Computed values

orthorhombic Ni2Ta4S7O5 (space group Amm2)
functional: HSE12
remark: doubtful: the cell and its end members may not have kept one structure
E_mix (ref. NiTa2O6 and NiTa2S6, both P42/mnm): 81.17 meV atom⁻¹